1. Hf5Te4 [I4/m]: r2SCAN+SOC mean density of states in a window of roughly ±0.2 eV centred on E_F 0.537 states/eV per atom
2. C4H16Cl4FeN2 [P2_1/c, #14], under 2 GPa: r2SCAN+D3(BJ) magnetic moment 0.1 μ_B/atom
3. HgGaBr4 [P-1, #2], (001) biaxial strain, ε = +4.5%: GW (G0W0@PBE) calculated E_g (direct) 4.274 eV
4. C26H8Br2F14N2O4 [P-1]: LDA (remark: doubtful) direction-averaged hole mass m_h (harmonic mean) 4.425 m_e
5. HfZr2PtAu2Al3 [Amm2], -3% biaxial strain in the (001) plane: PBEsol cell volume per atom 17 Å3/atom
6. MgCoAl4O8 [F-43m, #216]: MACE-MPA-0 (machine-learned potential) isotropic aggregate V_P 8.952 km s⁻¹, polycrystalline shear wave velocity 4.898 km s⁻¹, θ_D from elastic constants 761.5 K
7. AgInSe2 (silver indium selenide) [R-3m, #166]: mBEEF mean density of states in a window of roughly ±0.2 eV centred on E_F 0.187 states/eV per atom, Fermi velocity averaged over the Fermi surface 3.221 10⁵ m/s
8. HfZr3NbN5 [Imm2, #44], +2.25% shear deformation between [001] and [010]: PBEsol calculated electronic band gap 0.0 eV
9. CdHg2Zn2Se5 [R3m, #160]: AM05 (remark: doubtful: it includes the strain energy of another functional's geometry) formation energy per atom -0.4 eV per atom
10. InGaAl3Sb5 [R3m, #160], (0001) biaxial strain, ε = +1.5%: PBEsol E(ε) − E(0) 4.636 meV atom⁻¹, average of the two in-plane principal stresses (tension taken as positive) 1.580 GPa
11. TaNb2CN2 [P-3m1, #164]: MACE-MPA-0 (machine-learned potential) (remark: without LO-TO splitting) highest optical phonon frequency at Γ 477 cm^-1
12. HfFeZn4 [F-43m, #216]: BLYP (remark: doubtful: it includes the strain energy of another functional's geometry) formation energy per atom 0.1 eV per atom
13. SrAu4Sb4 [I4/m], on the lattice of SrAu4Bi4: r2SCAN average nearest-neighbor distance 2.768 Å, avg. NN distance at the Sb site (4 neighbors) 2.733 Å
14. Zr3B4 [Immm, #71]: PET-OMat-S (machine-learned potential) frequency of the lowest Γ-point optical mode (negative values denote imaginary frequencies) 182.4 cm^-1
15. HfZrCoSi2 [I-4m2, #119]: MACE-MPA-0 (machine-learned potential) elastic constant C44 65.32 GPa, Poisson's ratio (Hill) 0.322, isotropic aggregate V_P 5.595 km s⁻¹, polycrystalline shear wave velocity 2.867 km s⁻¹, θ_D from elastic constants 377.2 K
16. Mn3Ga4 [Immm, #71]: PBEsol+DMFT calculated electronic band gap 0.0 eV
17. CsCl-type CuTi: r2SCAN magnetic moment 0.5 μ_B/atom
18. TiRhPtCu [Pmmm, #47], under 1.5 GPa: r2SCAN mean density of states in a window of roughly ±0.2 eV centred on E_F 0.199 states/eV per atom, Fermi velocity averaged over the Fermi surface 4.232 10⁵ m/s
19. CsRb2ReO4 [I-42m]: PBEsol elastic constant C33 30.07 GPa, elastic constant C44 9.25 GPa, Poisson's ratio (Hill) 0.322, isotropic aggregate V_P 2.971 km s⁻¹, polycrystalline shear wave velocity 1.522 km s⁻¹, θ_D from elastic constants 182.7 K
20. BaAl4O7 [C2/c], +3.6% uniaxial strain along [001], other dimensions held: MACE-MPA-0 (machine-learned potential) E(ε) − E(0) 10.35 meV atom⁻¹, uniaxial stress (tension positive) 6.282 GPa
21. BaAuSn3 [I4mm, #107], (001) biaxial strain, ε = -2%: r2SCAN mean density of states in a window of roughly ±0.2 eV centred on E_F 0.207 states/eV per atom, E(ε) − E(0) 6.216 meV atom⁻¹, average of the two in-plane principal stresses (tension taken as positive) -1.817 GPa
22. C5H3ClN2O2 [P1, #1], under 8 GPa: r2SCAN+D3(BJ) longest center-to-vertex distance in the N coordination polyhedron 1.325 Å, volume change -21.62 %
23. CrFe2Ru [I4/mmm, #139]: r2SCAN (remark: doubtful) mean density of states in a window of roughly ±0.2 eV centred on E_F 1.074 states/eV per atom, Fermi velocity averaged over the Fermi surface 3.380 10⁵ m/s, DOS spin polarization near E_F -14.54 %, maximum site-projected spin moment 2.436 μ_B
24. Sn4NO [I4_1md, #109]: r2SCAN formation energy per atom 0.1 eV per atom